First-principles data

CuReO₄(111) slab in Fd3̄m, No. 227 by the study of adsorption in HSE06 (starting from r2SCAN's structures) → adsorption energy E_ads of H₂O calculated with the HSE06 hybrid functional -0.24 eV, adsorption energy E_ads of NH₃ calculated with the HSE06 hybrid functional -0.51 eV, adsorption energy of H₂O relative to that of NH₃ at the HSE06 level 0.27 eV
HgMn3O7 in P-1, (001) surface by the study of adsorption in HSE06 (starting from r2SCAN's structures) → adsorption energy E_ads of H₂O calculated with the HSE06 hybrid functional -0.87 eV, adsorption energy E_ads of NH₃ calculated with the HSE06 hybrid functional -1.37 eV, adsorption energy of H₂O relative to that of NH₃ at the HSE06 level 0.50 eV
Na4CuSc2In3ZrS12 in C2/m, (001) surface, slab: large by the study of adsorption in HSE06 (starting from r2SCAN+rVV10's structures) → adsorption energy E_ads of H₂O calculated with the HSE06 hybrid functional -0.53 eV
Ag₂MnTeO₆(0001) slab in P3̄1c, No. 163, slab: large by the study of adsorption in HSE06 (starting from r2SCAN's structures) → adsorption energy E_ads of H₂O calculated with the HSE06 hybrid functional -0.49 eV